First-principles data

We ran HSE06 on r2SCAN geometries on the antiphase domain boundary on (110) in cubic TeZn (F-43m, cubic) (after a lateral shift from the ideal structure) (remark: not checked against measurements) and found that its planar fault energy is 1243 mJ/m².
When Cl atom elimination from RuCl2 upon gas-phase electron capture to leave the RuCl⁻ anion is calculated with r2SCAN-D4//ωB97X-D3(BJ) (remark: not checked against measurements), the thermochemical threshold at 0 K is 2.71 eV.
When HNMe2 adsorbed on bare In0.5Ga0.5As(110) (undissociated, 0.69 molecules/nm²) is calculated with r2SCAN+rVV10 (remark: the alloy is an ordered stand-in), the shortest interfacial N-Ga bond, adsorbate N to substrate Ga is 2.14 Å, the maximum adsorption-induced C–N bond length change is 0.023 Å, the maximum adsorption-induced N–H bond length change is 0.012 Å and the maximum adsorption-induced C–H bond length change is -0.010 Å.
When the V_Co–O complex in cubic AlCo (Pm-3m, cubic) (O adjacent to 1 Co and 4 Al) is calculated with RPBE on rescaled r2SCAN geometries (remark: not checked against measurements; run without spin, though r2SCAN would give the crystal moments), the vacancy trapping energy of interstitial oxygen neglecting zero-point energy (positive when trapping is favorable) is 1.86 eV and the trapping energy of interstitial oxygen at the vacancy (positive if trapping is favourable, including r2SCAN zero-point energy) is 1.86 eV.
We ran rev-vdW-DF2 on the band of the C-C stretch of CH bonded to two C and Hf (the higher in wavenumber of 2 such; 2 modes per cell) at the reacting site before the step O-H* + O-Hf(C5H5)(NMe2)2* → (O)2Hf(C5H5)(NMe2)* + HNMe2 (earlier: HfCp(NMe2)3 binds at O-H and loses NMe2 as HNMe2) on amorphous SiO2 surface carrying 4.1 × 10¹⁴ OH/cm² (simulation cell of 1.5 nm²) (remark: such values missed their lab check in r2SCAN+rVV10; one small patch, and a learned potential made the glass) and found that its intensity-weighted mean harmonic frequency is 1361 1/cm.
We ran transition-state theory on PBE0-D3(BJ) on the gas-phase reaction Zr(OtBu)4 + H2O → Zr(OH)(OtBu)3 + tBuOH (remark: not checked against measurements; the saddle lies below the separated products; the reactants first form a complex; the barrier from the reactants' complex may be much higher) and found that its log10(k′/s⁻¹), with k′ the pseudo-first-order rate constant at 100 Pa co-reactant and 200 °C is 0.9, its log10(k′/s⁻¹), with k′ the pseudo-first-order rate constant at 100 Pa co-reactant and 300 °C is 0.7 and its log10(k′/s⁻¹), with k′ the pseudo-first-order rate constant at 100 Pa co-reactant and 400 °C is 0.6.
We ran transition-state theory on rev-vdW-DF2//r2SCAN+rVV10 on bis(ethylcyclopentadienyl)ruthenium adsorbed on a full inhibitor layer of iodoethane (bound by EtI → C2H4* + I* + ½ H2; 2.5 per nm²), less one molecule per cell, on bare Ru(0001) (1.57 nm² cell, gas at 10 Pa) (remark: not checked against measurements; with estimated vibrations) and found that its log10(θ) at adsorption-desorption equilibrium for the intact molecule, 250 °C, reactions ignored is -2.4.
When the AbA BcB CbC BaB polytype of 4-layer WSe2 (stacking order: bottom → top, anions: uppercase) is calculated with rev-vdW-DF2 (remark: not checked against measurements), the interplanar spacing across the van der Waals gap between layers 1 and 2 from the bottom is 3.184 Å, the interplanar spacing across the van der Waals gap between layers 2 and 3 from the bottom is 3.176 Å and the interplanar spacing across the van der Waals gap between layers 3 and 4 from the bottom is 3.185 Å.
We ran PBEsol ΔSCF on r2SCAN+rVV10 geometries on an O atom (bonded to C and Si, and to Rh of the surface; one of 3 alike) of intact adsorbed Si(OEt)4 on clean Rh(111) (coverage 1.01 × 10¹⁴ cm⁻²) (remark: not checked against measurements; the hole is probably overscreened in this small cell) and found that its core-level O 1s binding-energy shift (relative to O bonded to C and Si in gaseous Si(OEt)4, after adding the adsorbate-free surface's work function) is 0.41 eV.
We ran rev-vdW-DF2 on the reaction SiF3I* → SiF3* + I* on Si-terminated C54-TiSi2(111) (remark: this method missed its lab check) and found that its intrinsic activation energy of the surface step, from the adsorbed reactant is 0.24 eV and its transition-state energy referenced to the vapor-phase reactant is -0.08 eV.
We ran HSE06 (partly with r2SCAN force constants) + T-matrix and Boltzmann transport on Pb on In's site in zinc-blende InP (F-43m) (charge +1, no free-carrier scattering, 1e20 defects/cm³) (remark: the same calculation in r2SCAN missed its lab check on dopants that give free carriers) and found that its average phonon-defect relaxation rate 1/τ at 0.5 THz, mass mismatch only is 0.033 ns⁻¹, its average phonon-defect relaxation rate 1/τ at 1 THz, mass mismatch only is 0.99 ns⁻¹, its average phonon-defect relaxation rate 1/τ at 1.5 THz, mass mismatch only is 25 ns⁻¹, its average phonon-defect relaxation rate 1/τ at 2 THz, mass mismatch only is 30 ns⁻¹ and its average phonon-defect relaxation rate 1/τ at 3 THz, mass mismatch only is 16 ns⁻¹.
We ran r2SCAN meta-GGA on an O vacancy in amorphous InGaZnO4 (cooled at 270 K/ps) (168-atom sample no. 5, Fermi level at the conduction band minimum, against ½O2) (remark: a learned potential made the glass; not checked against measurements) and found that its E_form (q = 0, most stable site) is 2.28 eV.
When an O atom (neighbours In at 2.09 Å (which has 5 O), In at 2.12 Å (5 O), In at 2.21 Å (6 O)) in In2O3 (amorphous) (quenched sample no. 3, free of defects, convolved with a 1 eV broadening function, energies calibrated on the observed peak of ZnO) is calculated with LAK with a full core hole on r2SCAN geometries (remark: such values missed their lab check; a learned potential made the glass), the onset energy of the oxygen K-edge NEXAFS spectrum at the 0.25 Mb level is 530.78 eV, the center of gravity of the O K-edge absorption from 528 to 548 eV is 537.65 eV, the position of the 1st of 2 absorption peaks at the O K edge is 533.4 eV and the E_peak (O K-edge XAS, 2nd of 2 peaks) is 536.1 eV.
When orthorhombic BNiTa (Cmcm, orthorhombic) (at the r2SCAN equilibrium geometry, lattice constants ordered c < a < b) is calculated with r2SCAN+SOC + Boltzmann transport with a constant mean free path (remark: the same calculation in r2SCAN missed its lab check; a component's sign depends on the scattering that is assumed; so anisotropic that a polycrystal's value can lie far from the mean), the weak-field ordinary Hall coefficient at 295 K with the magnetic field along the a axis is 2.34 ×10⁻¹⁰ m³/C, the ordinary low-field Hall coefficient R_H for B ∥ b at 295 K (negative for electrons) is 4.05 ×10⁻¹⁰ m³/C, the 295 K low-field ordinary Hall coefficient (B along c, electrons negative, holes positive) is -1.10 ×10⁻¹⁰ m³/C and the orientationally averaged weak-field ordinary Hall coefficient at 295 K is 1.76 ×10⁻¹⁰ m³/C.
We ran transition-state theory on r2SCAN+rVV10 on MoO2Cl2 adsorbed on a full inhibitor layer of 1,2,4-triazole (bound by triazole + OH* → C2H2N3* + H2O; 2.7 per nm²) on non-crystalline Al2O3 with 7.2 surface OH groups per square nanometer (supercell area of 1.11 nm²) (remark: not checked against measurements; one patch of a glass that a learned potential made; the slab has a lower form; with estimated vibrations) and found that its Arrhenius E_des for intact molecular desorption at 400 °C is 1.22 eV, its log10 of the pre-exponential factor for molecular desorption in s⁻¹ at 400 °C is 17.3, its log10 k_des (k_des in s⁻¹) for desorption of the intact molecule at 250 °C is 5.5, its log10 k_des (k_des in s⁻¹) for desorption of the intact molecule at 400 °C is 8.1 and its log10 k_des (k_des in s⁻¹) for desorption of the intact molecule at 550 °C is 9.8.
We ran r2SCAN on HSE06 geometries on interstitial Fe in monoclinic HfO2 (P21/c) (charge +3, spin 3/2, about Ci symmetry, nucleus: Fe with 4 O at 1.81 to 1.85 Å and 2 Hf at 2.58 to 2.59 Å, part of the defect and with the most spin) and found that its net spin within the atom's Voronoi cell is 2.683 electrons.
When a surface Ru atom (bonded to 6 Al and 4 Ru, and to O of the adsorbate; 0.1 Å above the adsorbate-free surface's top heavy atom; one of 4 alike) beside intact adsorbed RuO4 on bare RuAl(110) (coverage 1.00 per nm²) is calculated with RPBE ΔSCF on r2SCAN+rVV10 geometries (remark: its lab check passed, but had no case like this; partly dissociated, with a bond stretched by over 18%; its calibration, in a metal, may not carry over; at best metastable, as a reacted form is lower), the Fermi-referenced Ru 3d5/2 XPS binding energy calibrated to a single measured peak is 278.96 eV.
When the reaction cyclo[CCCHCHCH]* → CHCHCHCC* on Si-terminated CoSi2(111) is calculated with rev-vdW-DF2 (remark: not checked against measurements), the reaction energy at infinite separation of the adsorbed species is 0.66 eV.
We ran RPBE//r2SCAN+rVV10 on methanesulfonic acid adsorbed on clean Mo(110) (supercell area of 1.12 nm²) (remark: not checked against measurements; a lower, reacted state exists) and found that its ΔE_ads for the molecularly adsorbed state (negative = stable) is -0.01 eV.
When the reaction ICN(g) + e⁻ → CN(g) + I⁻(g) (parent molecule: cyanogen iodide) is calculated with ωB97M-V//ωB97X-D3(BJ) (remark: not checked against measurements), the thermochemical threshold at 0 K is 0.55 eV.
When splitting of chemisorbed SiCl2F into adsorbed SiClF and a chlorine adatom on Si-terminated Mo3Si(110) is calculated with optB88-vdW//rev-vdW-DF2 (remark: not checked against measurements), the reaction energy at infinite separation of the adsorbed species is 0.23 eV.
We ran rev-vdW-DF2//r2SCAN+rVV10 on NO/Si0.5Ge0.5(100)-p(2×2), bare surface, buckled dimers (coverage 0.82 per nm², reacted: split into N (on Ge and Si) and O (on Ge and Si), 1 N-O bond opened) (remark: the same calculation in r2SCAN+rVV10 missed its lab check; one random arrangement of the alloy; other products may be lower) and found that its ΔE_ads, reactive, from the gas phase (exothermic < 0) is -3.98 eV.
When Cl adatom on CsCl-type IrAl(110), one per surface cell (slab supercell with a 101 Å² surface area per side) is calculated with r2SCAN meta-GGA, the mean Al-Cl bond length between added atoms and substrate is 2.56 Å and the mean Ir-Cl bond length between added atoms and substrate is 2.49 Å.
When a Hf atom (bonded to 7 O at 1.94 to 2.31 Å; 3.8 Å from the defect's centre; 1.4 Å into the orthorhombic Hf0.5Zr0.5O2 from the interface) at interstitial H (charge +1; 1.4 Å into the amorphous SiO2 from the interface) in a stack of amorphous SiO2 with an orthorhombic Hf0.5Zr0.5O2(100) overlayer is calculated with PBEsol ΔSCF on HSE06 geometries (remark: atoms' shifts narrowly missed their lab check; one small model of the interface; the alloy is an ordered stand-in; the frozen core made Hf's shifts 21% too large in test molecules), the core-level Hf 4f binding-energy shift (relative to the mean line inside the orthorhombic Hf0.5Zr0.5O2 without the defect) is 0.15 eV, the initial-state part of the Hf 4f shift (relative to the mean line inside the orthorhombic Hf0.5Zr0.5O2 without the defect) is 0.05 eV and the final-state (screening) component of the Hf 4f binding-energy shift with respect to the mean peak position inside the orthorhombic Hf0.5Zr0.5O2 without the defect is 0.10 eV.